Computed values

Calculations on Ga₃Te₂Se (space group Cm, #8) with PBE+D3(BJ) yield a formation energy of -0.38 eV per atom.
With PBE, we obtain for the (100) surface plane of TiIrO₄ (space group I4̄m2, #119) (7.7 Å thick) a WF of 5.84 eV.
With PBE, we obtain for the (100) surface of Mg2SnSiN4 (space group I-4) (7.1 Å film) a surface energy γ of 2.76 J m⁻².
With LDA, we obtain for a sheet of HfZrS4 (space group P2/m) (2 layers) a conduction band minimum below the vacuum level of 5.61 eV.
With PBEsol+D3(BJ), we obtain for the (112̄0) surface plane of K₄ZnAs₂ (space group R3̄m, #166) (5.7 Å thick) (remark: doubtful: it includes the strain energy of another functional's geometry) a surface energy γ of 0.45 J m⁻².
With SevenNet-0 (machine-learned potential), we obtain for the (100) surface plane of lanthanum copper oxyselenide (space group P4/nmm, #129) (4.1 Å thick) a surface energy γ of 0.52 J m⁻².
Calculations on Pb_Hg in Mg₂Hg (space group Pnma, #62) (1/8 substitution) with PBEsol yield an a of 6.208 Å, a cell length b of 4.608 Å, a length of lattice vector c of 8.885 Å, a ⟨d_NN⟩ (dopant site, 10-fold coordination) of 3.092 Å and a change in average atomic volume of 2.423 %.
Calculations on Hᵢ⁰ in scandium aluminate (space group R3c, #161) (calculated in a cell of 70 atoms) with RPBE yield a net spin magnetic moment per cell of 1 Bohr magnetons and a highest spin moment of any atom of 0.109 Bohr magnetons.
Calculations on the (100) surface plane of HfCoNiSi₂ (space group P4/nmm, #129) (3.7 Å thick) with PET-OMat-S (machine-learned potential) yield a surface energy γ of 2.05 J m⁻².
Calculations on Be₂ZnCd₃Te₆ (space group P1, #1) with PBE yield a CBM effective mass of 0.12 mₑ.
Calculations on the (0001) surface plane of β-silicon nitride (space group P6₃/m, #176) (5.8 Å thick) with LDA yield an E_vac − E_VBM of 6.41 eV.
Calculations on CoNiGeSi (space group Pmc21) with SevenNet-l3i5 (machine-learned potential) (remark: doubtful: it relaxed to a cell whose proportions differ from the given one's by over 8%) yield a G_VRH of 44.80 GPa, a VRH Young's modulus of 122.4 GPa, a VRH Poisson's ratio of 0.366, an isotropic aggregate V_P of 5.423 km/s, a transverse sound velocity v_t of the polycrystalline aggregate of 2.496 km/s and a Debye temperature from elastic wave velocities of 359.7 K.
Calculations on Si_Ge in BeGeAs₂ (space group R3m, #160) (1/7 substitution) with LDA yield a density of states within about 0.4 eV of the Fermi energy of 0.075 states/eV per atom.
Calculations on In₄Te₂SeS (space group Pm, #6) with MACE-MPA-0+D3(BJ) (machine-learned potential) yield a formation energy of -0.39 eV per atom.
With PBE, we obtain for Zn_Al⁰ in Ni₃Zn₂Al (space group P4/mmm, #123) (calculated in a cell of 24 atoms) an avg. 1NN radial relaxation around the defect (+ outward, − inward) of 0.013 Å and a greatest distance moved by any host atom of 0.025 Å.
With PBEsol, we obtain for the (010) surface plane of MoFe (space group Cmme, #67) (4.2 Å thick) a WF of 4.62 eV.
In experiments on SiO2 (amorphous), the electron affinity is 0.9 eV (298 K). With HSEsol, we obtain for the (100) surface plane of rutile-type silicon dioxide (4.2 Å thick) a conduction band minimum below the vacuum level of 3.73 eV.
With LDA, we obtain for ordered InP₀.₂₅As₀.₇₅ (space group Amm2, #38) a calculated E_LUMO − E_HOMO of 0.000 eV.
With PBEsol, we obtain for O substituting for N (next to 1 Al and 3 Ga) in Ga2AlN2As (space group P3m1) (25% O) an a of 3.292 Å, a length of lattice vector c of 9.760 Å, a ⟨d_NN⟩ (dopant site, 4-fold coordination) of 2.126 Å and a change in average atomic volume of 8.009 %.
With PBE+D3(BJ), we obtain for a two-dimensional (2D) nanosheet of monoclinic indium monoselenide (space group C2/m, #12) (thickness of 4 layers) a mean nearest-neighbour distance of 2.691 Å, a thickness excluding van der Waals radii of 16.52 Å and an average spacing between adjacent layers of 4.426 Å.
Calculations on V_O⁰ (site 2 of 2) in SrCaAl₂O₆ (space group P4/mmm, #123) (30 atoms per supercell, pure elements as reference) with PBE yield a defect formation enthalpy ΔH_f of -0.14 eV.
With HSE06, we obtain for the (110) surface of NaLiCl2 (space group P4/mmm) (13.4 Å film) a conduction band minimum below the vacuum level of 1.10 eV.
Calculations on the (11-20) surface of ScVNO (space group R3m) (7.5 Å film) with PBE (remark: doubtful) yield a calculated band gap E_g of 0.00 eV.
Calculations on a neutral Al vacancy in AlGa2P3 (space group I-4m2) (30-atom cell, from the pure elements) with r²SCAN (remark: doubtful: it includes the strain energy of another functional's geometry) yield a defect formation enthalpy ΔH_f of 5.37 eV.
Calculations on Co2Al3 (space group C2/m) with PBEsol yield a density of states within about 0.2 eV of the Fermi energy of 0.533 states/eV per atom.
Calculations on TaZnB4 (space group Pmmm) with PBE yield a density of states within about 0.4 eV of the Fermi energy of 0.172 states/eV per atom.
With PBE, we obtain for the (100) surface plane of Zr₃Ga₂ (space group P4/mbm, #127) (10.9 Å thick) (remark: doubtful: it includes the strain energy of another functional's geometry) a surface energy γ of 2.07 J m⁻².
Experimentally, Nb2O5 (phase not stated) has an electron affinity of 4.25 eV. Calculations on a two-dimensional (2D) nanosheet of niobium(V) oxide (space group P2₁/m, #11) (thickness of 2 layers) with optB88-vdW yield a conduction band minimum below the vacuum level of 6.99 eV.
With PBE+D3(BJ), we obtain for V_Se⁰ (site 3 of 4) in ordered W₀.₂₅Mo₀.₇₅Se₂ (space group Pmm2, #25) (24 atoms per supercell, pure elements as reference) a defect formation enthalpy ΔH_f of 3.16 eV.
Calculations on a two-dimensional (2D) nanosheet of ordered Sb₂Se₁.₅Te₁.₅ (space group Cm, #8) (thickness of 2 layers) with r2SCAN+D3(BJ) yield a mean nearest-neighbour distance of 2.908 Å, a thickness excluding van der Waals radii of 17.23 Å and an average spacing between adjacent layers of 10.10 Å.
Calculations on the (112̄0) surface plane of ordered In₀.₅Ga₀.₅P (space group P3m1, #156) (8.1 Å thick) with PBEsol (remark: doubtful: it includes the strain energy of another functional's geometry) yield a surface energy γ of 0.60 J m⁻².
With optB88-vdW, we obtain for RbNiCl3 (space group P63/mmc) (remark: not the ground state) a formation energy of -1.57 eV per atom.